Calculated properties

Crystal	Space group	Method	Anisotropic Migdal–Eliashberg critical temperature Tc calculated with r²SCAN [K]	experiment
Sn2Se3	P-3m1, #164	anisotropic Eliashberg theory in r2SCAN	3.0	-
Zr5O2N5	C2/m	anisotropic Eliashberg theory in r2SCAN	0.8	-
Zr2ScN3	Immm, #71	anisotropic Eliashberg theory in r2SCAN	3.4	-
Pt2NiGe	Fmmm	anisotropic Eliashberg theory in r2SCAN	0.0	-
Pt7Sb	Fm-3m, #225	anisotropic Eliashberg theory in r2SCAN	2.1	-
InNb2C MAX phase	-	anisotropic Eliashberg theory in r2SCAN	0.4	superconducting temperature 7.5 K
Ga8Ag3Na3	Immm, #71	anisotropic Eliashberg theory in r2SCAN	1.0	-
Ta2Te	P4/nmm, #129	anisotropic Eliashberg theory in r2SCAN	11.4	-
Bi3Te4	R-3m, #166	anisotropic Eliashberg theory in r2SCAN	5.2	-
TiCu4Ag	F-43m	anisotropic Eliashberg theory in r2SCAN	5.1	-
AlRh3Sm3	Cmcm, #63	anisotropic Eliashberg theory in r2SCAN	0.2	-
GaPt6Nb	Fm-3m, #225	anisotropic Eliashberg theory in r2SCAN	0.0	-
Ho3Pd3Ga8	Immm	anisotropic Eliashberg theory in r2SCAN	0.1	-
Nb2SiC	P6_3/mmc, #194	anisotropic Eliashberg theory in r2SCAN	0.4	-
Zn3RuTm2	R-3m, #166	anisotropic Eliashberg theory in r2SCAN	0.4	-
Pa5Hf	C2/m	anisotropic Eliashberg theory in r2SCAN	1.6	-